DFT results

Ge2P2Se6 (Pc) by r2SCAN+rVV10 -> out-of-plane distance between a layer's outermost nuclei 8.44 Å, center-to-center distance between adjacent layers in the bulk 7.70 Å, shortest interlayer contact distance d_min 3.29 Å
TiSnO3 (P21/m), Cl-for-O substitution (ClO), at (0.81, 0.25, 0.33), Wyckoff 2e, for the growth condition that minimizes the defect's E_f by r2SCAN+rVV10 with HSE06 band edges -> defect formation enthalpy with the Fermi energy at midgap 1.18 eV
β-gallium(III) oxide (C2/m), Li-Li pair (LiGa–LiGa) by HSE (remark: the host may rearrange around Li_Ga–Li_Ga(+2); the host may rearrange around Li_Ga–Li_Ga(+1)) -> (2+/+) thermodynamic transition level above the valence band edge 0.80 eV, (2+/+) thermodynamic transition level below the conduction band edge 3.38 eV
ordered Mg0.5Hg0.5Se (11-20) surface (R3m), top layer MgHgSe2, then MgHgSe2 by r2SCAN+rVV10 -> outward displacement of the outermost Hg atoms relative to the slab centre -0.51 Å, outward displacement of the outermost Mg atoms relative to the slab centre -0.55 Å
Ca5Bi3O (001) surface (I4/mcm), top layer 2 Ca, then BiO and, on the other side, top layer CaBi2, then 2 Ca by r2SCAN+rVV10 -> mean specific surface energy 1.02 J/m2, tensile surface stress averaged over both faces and all in-plane directions 0.7 N/m
SrGe4O9 (P321) by r²SCAN -> E_hull 0.0 meV atom⁻¹, E_coh 5.14 eV atom⁻¹, mass density 4.87 g/cm³
Pd5SnAs (001) surface (P4/mmm), top layer half a plane of As, then 2 Pd by r²SCAN -> work function Φ 5.28 eV
cubic Laves phase YCo2 (111) surface (Fd-3m), top layer Co, then Y by r²SCAN -> work function Φ 3.02 eV